Computed values

Calculations on Cd2SPo [I-42d] with hybrid DFT (HSE06) yield a ΔH_f of -0.54 eV atom⁻¹.
Calculations on Nb3Pt5Ta [Imm2, orthorhombic] with vdW-DF-cx (remark: doubtful: it includes the strain energy of another functional's geometry) yield a ΔH_f of -0.51 eV atom⁻¹.